When the (010) surface of NiSi [Pmmn] (9.8 Å film) is calculated with r2SCAN+rVV10, the DOS within ~0.2 eV of E$_F$ is 0.340 states/eV per atom.
When C$_9$Mo$_8$Sr [R3m] (pair in the far arrangement) is calculated with r2SCAN meta-GGA (remark: doubtful: the cell, or its vacuum, may be too small for this result), the pair binding energy (negative = bound) is -0.779 eV.
We ran DFT (PBEsol) on a neutral vacancy on the Ca sublattice (VCa) (7-fold site) in Ca$_4$Cu [P-1] (30-atom supercell) and found that its DOS within ~0.4 eV of E$_F$ is 0.978 states/eV per atom.
When TaPt2Se6 [P-3m1] is calculated with rVV10, the DOS within ~0.4 eV of E$_F$ is 0.324 states/eV per atom.
When an Al atom occupying a Si lattice site (AlSi) in Si$_3$Zr$_5$ [P-31m] (1 out of 18) is calculated with PET-OMat-S (machine-learned potential), the substitution energy E$_{sub}$ is 1.3 eV.
When Ag$_4$Bi$_4$Ca$_3$Pb [Cm] is calculated with r2SCAN meta-GGA, the DOS within ~0.4 eV of E$_F$ is 0.089 states/eV per atom.
When O$_4$SrTe(001) [P2/c] (10.6 Å slab) is calculated with DFT (PBEsol), the computed minimum vertical band gap is 2.046 eV.
When a neutral vacancy on the Mn sublattice (VMn) in HfMnO$_4$ [P2/c] (24-atom supercell) is calculated with DFT (PBEsol) (remark: not the ground state), the computed maximum gap around the Fermi energy is 0.271 eV and the computed highest occupied to lowest unoccupied eigenvalue gap is 0.000 eV.
When the (100) surface of HgP2 [Pna21] (14.7 Å film) is calculated with HISS, the computed minimum vertical band gap is 2.392 eV.
We ran DFT (PBEsol) on N$_5$Nb$_3$Ti$_2$(010) [C2/m] (8.6 Å slab) and found that its surface energy σ is 1.4 J/m².
We ran HSE06 hybrid DFT on a Sc atom occupying a Hf lattice site (ScHf) (14-fold site) in BGe$_2$Hf$_6$ [P31m] (1 out of 18) and found that its substitution energy E$_{sub}$ is 0.4 eV.
We ran SCAN+rVV10 on Al$_2$Mg$_3$Pt$_3$ [P6$_3$/mcm] and found that its DOS within ~0.4 eV of E$_F$ is 0.353 states/eV per atom.